Compound & System & Functional & ZPE contribution to the overall reaction energy (reactants and products both separated) [eV] \\
\hline
H-terminated Si(111) (one H per surface Si atom) & etch step (*Si)SiH3 + H(g) → *Si• + SiH4(g) (H• breaking the last Si-Si back bond), 1.15 nm² supercell & r2SCAN+rVV10 & 0.17 \\